Calculated properties

Task: estimate the DFT (r2SCAN) result for an In atom (neighbours O at 2.03, 2.17, 2.20, 2.28 and 2.42 Å; H at 1.80 Å; nearest metal Ga at 2.96 Å; 1.8 Å from the defect) at interstitial H (charge -1; as H on metal; nearest metals In at 1.8 Å, Zn at 1.9 Å, Zn at 2.1 Å, Zn at 2.3 Å and In at 3.2 Å) in InGaZnO4 quenched into the amorphous state at 3 K ps⁻¹ (remark: not checked against measurements; a learned potential made the glass; usually not the lowest form at this charge; includes a lasting rearrangement of the glass; without the cell's charged background, about 0.2 eV higher per unit of positive charge; with the core hole its sign may differ).
Answer: initial-state In 1s core-level shift (CLS) from the mean In binding energy in the defect-free film -0.18 eV and defect-induced initial-state shift in the In 1s binding energy of the same atom -0.14 eV